| crystal | symmetry | system | method | work function Φ [eV] |
|---|---|---|---|---|
| (110)-oriented W₅Mo₂ surface | C2/m, monoclinic | 12.9 Å thick layer | GGA-PBEsol | 4.61 |